Simulation summary

| formula | space group | system | method | result |
|---|---|---|---|---|
| monoclinic Hg3S2Se | Cm, monoclinic | - | MACE-MPA-0 (machine-learned potential) | cell volume per atom 28.4 Å³ per atom |
| hexagonal CuCaP | P-62m, hexagonal | - | PET-OMAD-S+D3(BJ) (machine-learned potential) | cell volume per atom 15.9 Å³ per atom |
| cubic CoTi2O4 | Fd-3m, cubic | - | optB88-vdW | magnetic moment per atom 0.17 Bohr magnetons per atom |
| orthorhombic FeAlF5 | Immm, orthorhombic | - | vdW-DF2 | maximum local spin moment 3.695 μB |
| α-elemental bismuth | - | ε_biax = +1.5% in the (0001) plane, all other strains zero | PBEsol | softest optical mode frequency at q = 0 (negative if unstable) 61.96 1/cm |
| orthorhombic Fe4Co3Ni | Pmm2, orthorhombic | biaxial ε_∥ = +2%, (010) plane | SevenNet-l3i5 (machine-learned potential) | cell volume per atom 11.5 Å³ per atom |
| PdPtGeSi | Pm | - | PBEsol | shortest Ge–neighbor distance in the first coordination shell 2.483 Å; maximum first-shell bond length around germanium 2.932 Å |
| tetragonal Ba2Hf2O5S | I4/mmm, tetragonal | - | SevenNet-0 (machine-learned potential) | E_form -3.06 eV atom⁻¹ |